DFT results

ZrAu4Ga2 [#166] by r²SCAN -> lightness (L*) 78, CIELAB red-green coordinate a* 2, b* value 0.00, CIE 1976 a,b chroma 2
LaRuSi [#129] by r²SCAN -> lightness (L*) 74, CIELAB red-green coordinate a* -3, b* value 6, CIE 1976 a,b chroma 6
Cu3Al [#166] by r²SCAN -> lightness (L*) 78, CIELAB red-green coordinate a* 15, b* value 12, CIE 1976 a,b chroma 19
LaMg5Pt2 [#71] by r²SCAN -> lightness (L*) 85, CIELAB red-green coordinate a* 2, b* value 4, CIE 1976 a,b chroma 4